atomic nitrogen adsorbed as a layer on Al/Ni-terminated NiAl(110), A = 0.94 nm²; rev-vdW-DF2 (remark: not checked against measurements; the surface itself rearranges; at best metastable in rev-vdW-DF2); average formation energy per adsorbate with respect to N2 gas, 12.8 adsorbates/nm² -0.05 eV; average formation energy per adsorbate with respect to N2 gas, 13.8 adsorbates/nm² 0.02 eV
AlAs, Al_As, global-minimum configuration found for each charge state; r²SCAN (remark: not checked against measurements); relaxation volume of the defect with charge 0 9.7 Å³; biaxial strain coefficient of the defect formation energy ((001) plane, tensile positive), lowest value over all orientations, charge state 0 -79 meV/%; upper bound over defect orientations of the formation energy change per unit tensile biaxial strain in the (001) plane, defect charge 0 -33 meV/%; strain derivative of the defect formation energy for uniaxial stress along [110] (tensile strain positive), charge state 0, minimum over defect orientations -39 meV/%; highest slope of formation energy vs. tensile strain among defect orientations, uniaxial stress along [110], charge 0 -16 meV/%
gaseous GeMe2(NH2)2, name: diaminodimethylgermane; binary-encounter-Bethe (BEB) theory on Hartree-Fock orbitals with an ωB97M-V threshold (remark: not checked against measurements); ionization rate constant Kiz for Maxwellian electrons at Te = 2 eV 3.4e-16 m³/s; ionization rate constant Kiz for Maxwellian electrons at Te = 3 eV 2.7e-15 m³/s; ionization rate constant Kiz for Maxwellian electrons at Te = 5 eV 1.8e-14 m³/s; ionization rate constant Kiz for Maxwellian electrons at Te = 10 eV 9.6e-14 m³/s
(111)-oriented rocksalt-TaN/fcc-Rh heterointerface with N termination on the TaN side, stacking from bottom to top, 3:4 coincidence cell, strain ≤ 0.1%, close-packed rows rotated by 30° from one crystal to the next; r²SCAN (remark: an idealized interface; a lower structure may exist); interlayer spacing (between the lower TaN and the upper Rh) 1.96 Å; minimum N–Rh separation between the underlying TaN and the overlying Rh 2.06 Å; minimum Ta–Rh separation between the underlying TaN and the overlying Rh 2.84 Å
[Al(C7H5O2)(H2O)5]²⁺(aq), octahedral, singlet, ligand bound by 1 carboxyl O; ligand, in any protonation state: benzoate; B3LYP-D4/C-PCM with no outer waters; d(Al–O_carboxyl) 1.838 Å; d_min(Al–OH2) 1.889 Å; longest Al–OH2 bond length 1.939 Å
elementary step SiHCl3* → SiCl3* + H* on CoSi(100) (Co/Si termination, O precoverage 7.7 nm⁻²), A = 1.17 nm²; RPBE//rev-vdW-DF2 (remark: the layer has a lower arrangement that the search missed; the surface itself rearranges; counts from the reactant's rearranged layer; the barrier may be too low, as DFT didn't follow the whole path; it binds differently on the clean surface; the clean surface's value is doubtful); change in apparent activation energy relative to the clean surface, both measured from the gas phase 0.83 eV
gas-phase reaction LiEt → LiH + C2H4; CCSD(T)//PBE0-D3(BJ) (remark: not checked against measurements; the saddle lies below the separated products); HTS − H_reactants at 298 K, single step 77.0 kJ mol⁻¹
low quartz (SiO2), Au_Si, M_tot = 1 μ_B at q = 0, M_tot = 0 μ_B at q = -1; DD-r2SCAN (remark: such values missed their lab check); Franck–Condon relaxation energy in charge state 0 after a vertical transition from charge state -1 1.07 eV; Huang–Rhys factor S for relaxation in charge state 0 from the geometry of charge state -1 35; effective vibrational quantum ħΩ at charge 0 along the generalized coordinate Q between charge states 0 and -1 23 meV; Franck–Condon relaxation energy in charge state -1 after a vertical transition from charge state 0 1.11 eV; Huang–Rhys factor S for relaxation in charge state -1 from the geometry of charge state 0 34; effective vibrational quantum ħΩ at charge -1 along the generalized coordinate Q between charge states 0 and -1 25 meV
reaction Ru(PhEt)(chd)(g) → Ru(s) + cyclo[C(CHCH2)CHCHCHCHCH](g) + C6H6(g) + 2 H2(g), PhEt: ethylbenzene, chd: 1,3-cyclohexadiene; rev-vdW-DF2 (remark: this method missed its lab check, putting depositions too far uphill); electronic energy change of the reaction, ΔE 0.42 eV; Gibbs free energy of reaction at 200 °C and 1 bar partial pressure of each gas -2.13 eV; Gibbs free energy of reaction at 300 °C and 1 bar partial pressure of each gas -2.57 eV; Gibbs free energy of reaction at 400 °C and 1 bar partial pressure of each gas -3.00 eV
gas-phase reaction CoF2 + H2 → CoHF + HF; transition-state theory on CCSD(T)//PBE0-D3(BJ) (remark: not checked against measurements; the saddle lies below the separated products; the program warned about an electronic state; oxidative addition wasn't searched); decadic logarithm of the rate per molecule (s⁻¹) at T = 200 °C with 100 Pa of the co-reactant -3.0; decadic logarithm of the rate per molecule (s⁻¹) at T = 300 °C with 100 Pa of the co-reactant -1.6; decadic logarithm of the rate per molecule (s⁻¹) at T = 400 °C with 100 Pa of the co-reactant -0.6
amorphous InGaZnO4 of low density (5.24 g/cm³), In atom (neighbours O at 2.00, 2.06, 2.12 and 2.12 Å; nearest metal Ga at 3.11 Å; 4.31 Å from the defect) at an O vacancy (charge +1; the missing O was bonded to 2 In and 2 Zn; nearest metals In at 2.2 Å, Zn at 2.4 Å, In at 2.5 Å, Zn at 2.6 Å and Ga at 3.7 Å); LAK on r2SCAN geometries (remark: not checked against measurements; a learned potential made the glass; the isotropic part lacks core polarization; this form is never the stable one in HSE06); ¹¹⁵In Fermi contact hyperfine coupling 68.5 MHz; principal hyperfine parameter Aii of ¹¹⁵In (smallest in magnitude) 65.5 MHz; ¹¹⁵In hyperfine interaction along the principal axis of second-strongest coupling 65.7 MHz; principal value of A(¹¹⁵In) with the largest magnitude 74.2 MHz
bare Mo(110) surface, reaction MoO2(acac)2 → C10H13MoO6* + H* (by C-H scission; MoO2(acac)2 = bis(acetylacetonato)dioxomolybdenum) at a full inhibitor layer of aniline (bound by aniline → C6H6N* + ½ H2; 2.6 per nm²), 10 Pa gas pressure, 1.54 nm² cell; transition-state theory on r2SCAN+rVV10 (remark: not checked against measurements; with estimated vibrations); log10 of the attempt frequency for reaction from the adsorbed state in s⁻¹ at 250 °C 9.4; log10 of the rate constant from the adsorbed state in s⁻¹ at 250 °C -3.3
gas-phase reaction RuCl4 + CH3OH → Ru(CH3O)Cl3 + HCl; r2SCAN-D4//ωB97X-D3(BJ) (remark: the same calculation in ωB97M-V missed its lab check on transition metals' reaction enthalpies; a ground state's spin is unsure); reaction enthalpy ΔHr (298 K) 16.4 kJ mol⁻¹
Zr2PdSb3 in P-4m2, r2SCAN lattice parameters and atomic positions; LAK + Boltzmann transport with a constant relaxation time (remark: the same calculation in r2SCAN missed its lab check on Hall coefficients for a constant mean free path; a component's sign depends on the scattering that is assumed; so anisotropic that a polycrystal's value can lie far from the mean); ordinary Hall effect (OHE) coefficient in a weak a-axis magnetic field at 295 K (negative for electrons) 7.88 ×10⁻¹⁰ m³/C; ordinary Hall coefficient R0 in the low-field limit (T = 295 K, H ∥ c, negative for electrons) -0.308 ×10⁻¹⁰ m³/C; orientationally averaged weak-field ordinary Hall coefficient at 295 K 5.15 ×10⁻¹⁰ m³/C
amorphous-phase In2O3, In atom (bonded to 5 O at 2.09 to 2.16 Å), sample 3, generated by quenching, no defect introduced; HSE06 on r2SCAN geometries (remark: such values missed their lab check, which had only other elements; a learned potential made the glass; the sign means little, as η is near 1); QCC C_Q for In-115 -199 MHz
CoAl in Pm-3m, randomly placed Co atoms on Al sites, 6.1 per 100 lattice sites, or 12% of the Al sites, begun with parallel moments; PBEsol; root mean square deviation (RMSD) of atomic positions from the lattice sites 0.03 Å; largest principal strain against the perfect crystal at equal volume (in any cell, uncertain by up to 2 points) 0.3 %
o-Hf0.25Zr0.75O2 (Pca2₁, polar) with 6.25% of O sites vacant and uncompensated, σ = 0, Zr24Hf8O60 SQS (one configuration), homogeneous P reversal through Pbcm, O anions traversing the metal planes; r²SCAN (remark: not checked against measurements); energy barrier for polarization reversal 124.1 meV per formula unit; E_reversed − E_initial (dopants fixed in place) 12.8 meV per formula unit; half of the polarisation reversal 2P_s along the c-axis 64.9 μC cm⁻²
chlorinated m-HfO2(-111) with 9.2 Cl/nm², top Hf atom (originally bonded to 4 O and 3 Cl) carrying 1 I (the surface has 1 Cl fewer), cell area 1.31 nm²; r2SCAN+rVV10 (remark: includes the strain of a crowded layer); Bader charge q of the hafnium atom 2.41 e; Δz of the Hf atom (positive outward) 2.62 Å; shortest Hf–surface bond length 2.06 Å; number of remaining Hf–surface bonds 4
3-atom Ir cluster on a free-standing MoS2 monolayer with 1/16 of the top-layer S atoms removed, lowest total energy among the structures sampled, no cluster-surface reaction; PBEsol (remark: the same calculation in r2SCAN+rVV10 missed its lab check; each separated part has a vacancy of its own); energy per atom to break the cluster up completely into isolated adatoms on the surface 0.09 eV; energy to remove one atom from the cluster as an isolated adatom 0.64 eV
Zr4Al3 in P6/mmm, Zr-Al divacancy; PBEsol (remark: the same calculation in r2SCAN missed its lab check on diffusion in compounds); basal-plane migration energy 1.43 eV; sum of defect formation energy and basal-plane migration barrier, stoichiometric crystal at 300 °C 5.57 eV; Em (⊥ c) from the lowest metastable minimum on the path 1.34 eV
amorphous La2O3 on amorphous HfO2, O atom (bonded to 4 La at 2.32 to 2.63 Å; 5.8 Å into the amorphous La2O3 from the interface) in a stack; HSE06 (remark: one small model of the interface); O IAO charge (ground state) -0.72 e
zinc-blende Si0.5Ge0.5, (P_Ge + V_Si) complex, an ordered alloy, charge -2, spin 1/2, about Cs symmetry, nucleus: Ge with 3 Si at 2.42 to 2.47 Å, with the most spin, mean of 2 alike; PBEsol on HSE06 geometries (remark: the isotropic part lacks core polarization); isotropic ⁷³Ge hyperfine constant -157 MHz; anisotropic ⁷³Ge hyperfine coupling constant b (A∥ = a + 2b) -5.42 MHz
gaseous Ir(MeCp)(cod), name: (1,5-cyclooctadiene)(methylcyclopentadienyl)iridium; binary-encounter-Bethe (BEB) theory on Hartree-Fock orbitals with an ωB97M-V threshold (remark: not checked against measurements; Hartree-Fock's electronic state may differ from DFT's); total electron-impact ionization cross section at 8 eV 0.248 Å²; total electron-impact ionization cross section at 10 eV 1.05 Å²; total electron-impact ionization cross section at 12 eV 2.90 Å²; total electron-impact ionization cross section at 15 eV 6.75 Å²; total electron-impact ionization cross section at 20 eV 14.8 Å²; total electron-impact ionization cross section at 30 eV 26.8 Å²
reactant complex of the gas-phase reaction Al(CH3CH(CH3)O)(CH3)2 + Si(OH)(OSiH3)3 → Al(CH3CH(CH3)O)(CH3)(OH) + Si(CH3)(OSiH3)3, singlet; second reactant: a molecular model of a lone silanol; surface modeled: silica; ωB97X-D3(BJ); Si–C separation for the bond created by the reaction 4.27 Å; Mayer bond order for the silicon–carbon bond established in the course of the reaction 0.00